DFT results

NbW in Pm-3m / TPSS (remark: doubtful: it includes the strain energy of another functional's geometry) / formation energy from the elements: -0.01 eV atom⁻¹
InGa2N3 in No. 156 / optB88-vdW (remark: doubtful: it includes the strain energy of another functional's geometry) / total energy with respect to the Cm configuration with 50% unlike-atom pairs: 25.08 meV atom⁻¹